Computed values

formula, space group, functional, elastic constant C13 [GPa], elastic constant C33 [GPa], elastic constant C44 [GPa], Poisson's ratio (Hill average)
Ba2SBr2, "R-3m, rhombohedral", r²SCAN+rVV10, 12.46, 19.66, 7.45, 0.295